{"formula": "Ru(cyclo[CH2CHCHCHCHCH]) adsorbed on Ru(0001)", "xc": "rev-vdW-DF2", "remark": "this method missed its lab check", "ΔEf (vs. Ru(s), CH4(g), H2(g)) [eV]": 5.75}
{"formula": "cyclo[CH2CH2CH2CH2CH2CH] adsorbed on Mo(111)", "xc": "RPBE//rev-vdW-DF2", "remark": "the same calculation in rev-vdW-DF2 missed its lab check", "E_f (vs. CH4(g), H2(g)) [eV]": 5.51}
{"formula": "F interstitial in amorphous InGaZnO4", "case": "site occupied as fluoride at defect charge -1, F lying 2.02 and 2.06 Å from two Zn cations and 2.31 Å from one In, electron chemical potential at the CBM, ½F2 reference state", "xc": "hybrid DFT (HSE06)", "remark": "a learned potential made the glass; not checked against measurements; one site in one model", "E^f (q = -1) [eV]": -3.01}